First-principles data

[PBEsol ΔSCF on r²SCAN+rVV10 geometries] (0001) surface of β-Si₃N₄ with NH₂ and NH coverages of 6.0 and 6.0 nm⁻², V atom (in Cl2OV; bonded to O and 2 Cl, and to N of the surface) of the adsorbed product of the step N-H* + VOCl3 → N-VOCl2* + HCl, coverage 0.67 × 10¹⁴ cm⁻² (remark: its lab check passed, but had no case like this; its calibration, in a metal, may not carry over; the product may have lower forms; less sure, as electrons probably drifted into a level that the hole pulls down; less sure for a transition metal in a compound): V 2p3/2 binding energy (referenced to the vacuum level of the adsorbate-free surface, calibrated to one measured line) = 519.73 eV